the first transition state in the aqueous cleavage of the Sn-O bond of Sn(OH)3-OSn(OH)3 (a cluster model of SnO2) by oxalic acid, 3 further explicit waters, etchant at 1 mol/L, a path on which the metal first binds the new group; at this point: Sn-O forms; ωB97M-V/SMD//B3LYP-D4; Sn-O WBO (bond to leaving group): 0.43; IAO net charge q(Sn) of the central atom: 1.98 e; IAO-derived partial atomic charge on the O being displaced: -0.84 e; Wiberg bond order of the Sn–O bond being formed: 0.04
pristine Mo(110) slab, band of the C-C stretch of CH bonded to two C and Mo (mixed with the bend of CH bonded to two C and two Mo; the highest in wavenumber of 3 such; 2 modes per cell) at the reacting site after the step aniline → NHPh* + H* (aniline dissociates at a bond to H), 1.1 nm² cell; r²SCAN+rVV10 (remark: such values missed their lab check in r2SCAN+rVV10; the product may have lower forms); lowest harmonic frequency in the band: 1400 cm^-1; max. harmonic freq. in the band: 1432 cm^-1
monoclinic gallium oxide, Os substituting for Ga (Os(Ga)), charge +2, spin 3/2, on the Ga site with 6 O at a mean 2.00 Å, about Cs symmetry, nucleus: O with 2 Ga at 1.90 to 2.06 Å and 1 Os at 1.92 Å, 1.92 Å from the atom with the most spin, mean of 2 alike; r²SCAN on HSE06 geometries (remark: in a test radical the isotropic part was over 25% off the all-electron value); isotropic hyperfine parameter a for ¹⁷O: -9.62 MHz; ¹⁷O anisotropic hfi parameter (A∥ − a)/2: -5.64 MHz
interstitially incorporated Ti in amorphous Al2O3, charge 0, mean over cells' lowest sites; PBEsol on r²SCAN geometries (remark: not checked against measurements; a learned potential made the glass; charge or spin leaves the guest in some cells); insertion energy relative to bulk Ti: 2.12 eV; solution energy with a gas-phase Ti atom as reference: -3.70 eV
clean NiAl(110), ordered monolayer of the thiol C6H5F9S (R-SH → RS* + ½ H2, R = 1H,1H,2H,2H-perfluorohexyl), 3.46 molecules per nm², 2 per cell; rev-vdW-DF2 (remark: not checked against measurements); reaction energy per molecule relative to the uncoated surface and gas-phase molecules (negative = favorable): -1.58 eV; monolayer formation energy per unit area from the uncoated surface and the gas (negative if favourable): -5.5 eV/nm²; bare-substrate work function: 4.91 eV
Si2H6* → 2 SiH3* on Si-precovered Ru(10-15) (5.9 Si/nm²), 1.35 nm² cell; harmonic transition-state theory on rev-vdW-DF2 (remark: this method missed its lab check on clean surfaces' barriers; an adsorbate has partly split; an adsorbed state may be short-lived; it may split as it lands); log10 of the forward rate constant in s⁻¹ at 200 °C: 10.2; log10 of the forward rate constant in s⁻¹ at 300 °C: 10.6; log10 of the forward rate constant in s⁻¹ at 400 °C: 10.9
TiO2(001) (anatase, hydroxylated, terminal OH at 4.7 nm⁻²), surface Ti atom (bonded to 6 O; 1.5 Å below the adsorbate-free surface's top heavy atom) beside intact adsorbed ClF3, coverage 0.78 per nm²; r²SCAN ΔSCF on r²SCAN+rVV10 geometries (remark: its lab check passed, but had no case like this; the real surface's full reconstruction is left out; partly dissociated, with a bond stretched by over 18%; its calibration, in a metal, may not carry over; less sure for a transition metal in a compound); BE(Ti 2p3/2) relative to E_vac of the surface prior to adsorption (single-line experimental calibration): 463.46 eV
one Au adatom at the triangular-microfaceted B step of the Ti(0001) surface; r²SCAN+rVV10 (remark: this method missed its lab check on metal adatoms); adatom binding energy at the foot of the step, relative to the free atom (negative if bound): -4.905 eV
Ti diffusion along the Σ19 (331)[1-10] symmetric tilt grain boundary in fcc Al; GGA-PBEsol (remark: the same calculation in r2SCAN missed its lab check); diffusion activation energy along [1-10], including any defect formation: 1.15 eV; diffusion activation energy along [11-6], including any defect formation: 1.53 eV; minimum activation energy over directions, referenced to bulk diffusion: -1.11 eV; ΔQ + E_seg for the direction of lowest activation energy, with ΔQ = Qgb − Q_bulk: -1.15 eV
Mg adatom on Rh(110); GGA-PBEsol; energy change on exchange with a surface atom: 0.325 eV
amorphous SiOₓ with x = 1.5 (modelled as Si44O66), reaction Si-O + HCl → Si-Cl + H-O of one molecule with one Si-O bond, mean over 2 typical bonds; PBE0-D3(BJ) on r²SCAN+rVV10 geometries (remark: barely checked against measurements; the glass is a bond-switching model; probably about 0.2 eV too low, to judge by coupled cluster on molecules; at some sites the attacked bond doesn't fully break); saddle-point energy (isolated molecule + pristine glass taken as zero): 1.42 eV; E_act with respect to the molecule's most favorable state next to the bond: 1.39 eV
slab model of the orthorhombic Pca21 Hf0.5Zr0.5O2 (101) surface (free-standing, 8 cation layers), polar axis c, Hf and Zr in alternate planes, with 1 HCl taken up on each face per 37 Å² cell; r²SCAN+rVV10 (remark: not checked against measurements; it may have no barrier to the lower form; sensitive to the arrangement of H; only metastable); difference in vacuum energy level, positively poled face minus negatively poled face: -1.93 eV
α-cristobalite SiO2(101) with 4.9 single Si-OH groups per nm², reaction O-H* + Ni(dmamp)2 → O-Ni(dmamp)* + Hdmamp (first ligand exchange; dmamp = 1-dimethylamino-2-methyl-2-propoxo), 1.63 nm² cell; r²SCAN+rVV10; change in activation energy on including ZPE, with the adsorbed state as the initial state: -0.11 eV; zero-point correction to ETS, with the separated reactants as the zero of energy: -0.12 eV; ZPE shift of the initial-state adsorption energy (before reaction): -0.02 eV; zero-point vibrational energy (ZPVE) correction to the reaction energy between separated reactants and separated products: 0.00 eV
wurtzite aluminum nitride (P6_3mc, no. 186), Ge–Zr defect pair (Ge(Al)–Zr(Al)), charge -1, spin 1/2, about Cs symmetry, nucleus: Al with 4 N at 1.87 to 1.90 Å, 3.01 Å from the atom with the most spin, mean of 2 alike; HSE (remark: the isotropic part lacks core polarization); smallest-magnitude principal component of A(²⁷Al): 5.81 MHz; intermediate-magnitude principal component of A(²⁷Al): 6.08 MHz; aluminum-27 A-tensor principal value with the largest magnitude: 8.66 MHz
Ni impurity at the Σ19 (331)/[1-10] symmetric tilt boundary of fcc Cu, 0.9 solute atoms per nm²; GGA-PBEsol (remark: the same calculation in r2SCAN missed its lab check; the solute's site lies off the boundary plane); solute segregation energy from its most stable site in bulk Cu to the most favourable segregation site (negative for exothermic segregation): -0.04 eV
reaction SiH4* + Cl* → SiH3* + HCl* on Ni-terminated δ-Ni2Si(100) (axes b < a < c) precovered with 5.7 Cl per nm², 1.05 nm² cell; harmonic transition-state theory on optB88-vdW//rev-vdW-DF2 (remark: the same calculation in rev-vdW-DF2 missed its lab check on clean surfaces' barriers; an adsorbed state may be short-lived; the barrier may be too high, as the path starts above the reactants' lowest state); log10 kb (s⁻¹ per site, unit coverages) at 300 °C: 2.9
amorphous oxide of In and Ga in the atomic ratio 2:1, O atom (neighbours Ga at 1.84 Å (which has 4 O), In at 2.18 Å (6 O), In at 2.20 Å (5 O); 2.19 Å from the defect) at an O vacancy (charge +2; the missing O was bonded to 2 In and 1 Ga; nearest metals In at 2.0 Å, In at 2.1 Å, Ga at 2.4 Å, In at 2.9 Å and Ga at 3.4 Å); LAK ΔSCF on r²SCAN geometries (remark: not checked against measurements; a learned potential made the glass; includes a lasting rearrangement of the glass; without the cell's charged background, about 0.2 eV higher per unit of positive charge); O 1s binding energy relative to the average for oxygen in the defect-free film: 0.24 eV
amorphous oxide of Ga and Zn in the atomic ratio 1:1, Ga atom (bonded to 4 O; 3.17 Å from the defect) at interstitial H (charge +1; as a hydroxyl; nearest metals Zn at 2.2 Å, Zn at 2.5 Å, Ga at 2.7 Å, Zn at 2.7 Å and Ga at 2.8 Å); HSE06 on r²SCAN geometries (remark: such values missed their lab check; a learned potential made the glass; includes a lasting rearrangement of the glass); nuclear quadrupole coupling constant C_Q of ⁷¹Ga: -27.8 MHz
Cl transfer to the surface (CoCl2* → CoCl* + Cl*) on the Si-terminated CoSi2(111) slab with a preadsorbed H layer of 10.8 atoms nm⁻², 1.12 nm² cell; RPBE//rev-vdW-DF2 (remark: this method puts whole depositions too far uphill); ΔE of reaction with adsorbates at infinite separation: -0.47 eV
MoOI2* dissociation to MoI2* and O* on Mo/Si-terminated t-MoSi2(110); harmonic transition-state theory on r²SCAN+rVV10//rev-vdW-DF2 (remark: the same calculation in rev-vdW-DF2 missed its lab check on barriers); log10 of the forward rate constant in s⁻¹ at 200 °C: 1.9; log10 of the forward rate constant in s⁻¹ at 300 °C: 3.9; log10 of the forward rate constant in s⁻¹ at 400 °C: 5.3; log10 kb (s⁻¹ per site, unit coverages) at 300 °C: 7.0
the intermediate in the aqueous cleavage of the Si-C bond of Si(OH)3-CH2F (a cluster model of a low-k film, as made or after a plasma) by acid hydrolysis with H3O⁺, 3 further explicit waters, etchant at 1 mol/L, associative path; at this point: adduct; ωB97M-V/SMD//B3LYP-D4; Si-C WBO (bond to leaving group): 0.74; IAO net charge q(Si) of the central atom: 1.79 e; IAO-derived partial atomic charge on the C being displaced: -0.38 e
N on C's site with added H near the interface of SiO2 on the polar faces of 4H-SiC, 3.9 Å into the 4H-SiC from interface 1, the Si face, (0001), of 4H-SiC against SiO2; TASK (remark: one site in one model; shallow levels aren't counted; the passivant doesn't stay bonded at the defect; its depth differs with its charge); thermodynamically stable charge state with EF at the 4H-SiC valence band maximum: 2 e; thermodynamically stable charge state with the Fermi level at the 4H-SiC CBM: 0.00 e
bixbyite indium oxide (Ia-3, no. 206), N–H defect pair (N(O)–H(i)), net spin 1 μB at charge +3 and 0 μB at charge +2, in a metastable form at charge +3; r²SCAN (remark: it has rearranged away from the named sites; one charge is never the lowest (negative U); the pair isn't bound at some charges; one charge would lose its carrier to a band; from an extrapolated curve; such values missed their lab check); lattice relaxation energy in charge state +3, starting from the relaxed structure of charge state +2: 0.96 eV
pristine nickel (111) substrate, surface Ni atom (bonded to 9 Ni, and to Zn of the adsorbate; level with the adsorbate-free surface's top heavy atom; one of 3 alike) beside the adsorbed product of the step ZnEt2 → ZnEt* + Et*, coverage 1.20 per nm²; RPBE ΔSCF on r²SCAN+rVV10 geometries (remark: its lab check passed, but had no case like this; its calibration, in a metal, may not carry over; the product may have lower forms; about the mean of a spin-split line); Ni 2p3/2 core-level binding energy relative to EF (calibrated against one experimental peak): 851.90 eV